First-principles data

Q: What does DFT-r2SCAN give for Cu4HfLi (211) (F-43m)?
A: The surface energy is 1.69 J/m2.

Task: estimate the DFT-r2SCAN result for Ti2CN (R-3m).
Answer: mean surface energy of the equilibrium shape 1.57 J/m², share of the equilibrium shape on its main form of face 100 %, flatness of the equilibrium shape 1, elongation of the equilibrium shape 1, sphericity of the equilibrium shape 0.81 and formation energy of a 5 nm particle -1.356 eV per atom

Q: What does DFT-r2SCAN give for Pd12Cu4Se3S4 (I-43m)?
A: The formation energy is -0.28 eV/atom.

Q: What does DFT-r2SCAN give for BiSn2Sr (10-11) (R-3m)?
A: The surface energy is 0.44 J/m2.

Q: What does DFT-r2SCAN give for IrOsFeMn (P2_1/m)?
A: The formation energy is -0.13 eV/atom.

Q: What does DFT-r2SCAN give for Mg3Gd4CaLi4Si4O16F8 (P1) (remark: the magnetic order is undecided)?
A: The net magnetic moment is 0.00 μB/atom.

Q: What does DFT-r2SCAN give for Ta4Ge2C3 (P-3m1)?
A: The volume is 13.2 Å³/atom.

Q: What does DFT-r2SCAN give for Cu3NiW2Ti3 (Cmcm)?
A: The formation energy is -0.19 eV/atom.

Task: estimate the DFT-r2SCAN result for InLa2RbO5 (Pnma).
Answer: bulk modulus 107 GPa

Q: What does RPBE give for PtNiW (C2/c)?
A: The adsorption energy of O by RPBE is -0.76 eV.

Task: estimate the r2SCAN+rVV10 result for MgAl4As4Te (Pmn21).
Answer: density 3.80 g/cm³, energy above competing phases 43 meV/atom and cohesive energy 3.80 eV/atom

Q: What does DFT-r2SCAN give for In3Pd (Cmcm)?
A: The bulk modulus is 74 GPa.

Q: What does r2SCAN+rVV10 give for PrRb2Te2I (P-3m1) (remark: 4f moments left out)?
A: The net magnetic moment is 0.00 μB/atom.

Task: estimate the DFT-r2SCAN result for NbAlCa2O6 (R3).
Answer: shear modulus 67 GPa and Young's modulus 174 GPa

Q: What does DFT-r2SCAN give for Y3AsSe3 (Pm-3m)?
A: The shear modulus is 47 GPa and the Young's modulus is 115 GPa.

Q: What does DFT-r2SCAN give for the (0001) surface of BaCa2H6 (P-62m)?
A: The surface energy is 0.46 J/m2.

Q: What does DFT-r2SCAN give for Mo3Sb2O12 (111) (Pbcn)?
A: The surface energy is 0.26 J/m2.

Q: What does r2SCAN+rVV10 give for AlGeSbO6 (P4_2nm)?
A: The density is 5.97 g/cm³, the energy above competing phases is -11 meV/atom and the cohesive energy is 5.31 eV/atom.

Task: estimate the DFT-HSE06 result for Ca2Sb2O7 (P2_1).
Answer: net magnetic moment 0.00 μB/atom

Q: What does the study of a defect (r2SCAN, against HSE06's band edges) give for a Ni-for-Cu substitution in AlBe2CuS4 (Pc)?
A: The defect's formation energy in mid-gap, under the growth that favours it is 0.40 eV.

Task: estimate the DFT-r2SCAN result for SnPb2Sr3Te6 (10-1) (C2/m).
Answer: surface energy 0.25 J/m2

Task: estimate the optB86b-vdW result for GaOF (Pnma).
Answer: net magnetic moment 0.00 μB/atom

Task: estimate the DFT-r2SCAN result for Sn2CdRb2S4 (Iba2).
Answer: net magnetic moment 0.00 μB/atom

Q: What does DFT-HSE06 give for Sn2SeS (R3m)?
A: The theoretical band gap is 0.26 eV.